Calculated properties

Calculations on trigonal TaSn₄Se₁₀ (P-3m1) with r2SCAN+rVV10 yield an electronic DOS in a window of about ±0.4 eV centered on the Fermi energy of 0.192 states/eV per atom.
Calculations on neutral He in an interstitial position in orthorhombic Ta₂NbMoB₄ (Amm2) (cell size N_atoms = 24) with MN15-L yield an electronic DOS in a window of about ±0.4 eV centered on the Fermi energy of 0.334 states/eV per atom.
With r²SCAN, we obtain for neutral antisite B on the As sublattice in monoclinic B₃NPAs (Cm) (cell size N_atoms = 24) an electronic DOS in a window of about ±0.4 eV centered on the Fermi energy of 0.091 states/eV per atom.
With HSEsol, we obtain for a neutral Zn vacancy in WPd6Zn (P4/mmm) (32-atom cell) an electronic DOS in a window of about ±0.4 eV centered on the Fermi energy of 0.256 states/eV per atom.
Calculations on trigonal HfPd₃Al₂ (P-3m1) with r²SCAN yield an electronic DOS in a window of about ±0.4 eV centered on the Fermi energy of 0.432 states/eV per atom.
Calculations on a neutral Pd-on-Ni antisite in CoPdNiSi6 (P3m1) (36-atom cell) with GGA-PBEsol yield an electronic DOS in a window of about ±0.4 eV centered on the Fermi energy of 0.203 states/eV per atom.
With r²SCAN, we obtain for a neutral Sn interstitial in GeSi3C3Sn (P1) (32-atom cell) an electronic DOS in a window of about ±0.4 eV centered on the Fermi energy of 0.130 states/eV per atom.
With r2SCAN+D3(BJ)+SOC, we obtain for a neutral Ge vacancy (site 2 of 6) in Ge2SiC (Pm) (24-atom cell) an electronic DOS in a window of about ±0.4 eV centered on the Fermi energy of 0.136 states/eV per atom.